ordered Hf0.5Zr0.5O2 (#7), complex of Hf-site Sc and Hf-site W, chemically ordered alloy / DFT-HSE06 (remark: some electrons of Sc_Hf–W_Hf(-5) may be the host's own; some electrons of W_Hf(-6) may be the host's own; W_Hf(-6) may not be converged; the host may rearrange around W_Hf(-6)) / pair binding energy (Fermi level at the conduction band minimum, energy released on pairing): -0.51 eV
Ag2AsCuS4 (110) (#82), top layer S, then AgAs, from the bulk band edges / DFT-r2SCAN / CBM depth below vacuum: 5.43 eV
CaCu5-type Pt5Sr (0001), top layer SrPt2, then 3 Pt / DFT-r2SCAN / workfunction: 4.26 eV
double perovskite CaO6Sr2W (#14), Sr-site Li / r2SCAN with HSE06 band edges / ZPL energy for electron capture by the 0 charge state: 3.30 eV / Franck-Condon shift dFC for capture of an electron by a center of charge 0: 1.47 eV / ⟨ħω⟩ (e⁻ capture, initial q = 0): 54 meV / lower bound to the Huang-Rhys S factor for electron capture at a centre in charge state 0: 27.2 / classical NMP barrier (e⁻ capture, initial charge state 0): 0.57 eV / luminescence peak if a centre of charge 0 captures an electron radiatively: 1.83 eV